Simulation summary

r2SCAN+rVV10 run on ZnF2 (101) surface, reaction Zn(CH3)* + F* + CH4(g) → Zn(CH3)2* + HF(g) at a top Zn atom (originally bonded to 5 F), A = 1.32 nm² per surface cell (remark: not checked against measurements; a state may be metastable) finished: ΔE_rxn for the ligand-uptake step = 2.22 eV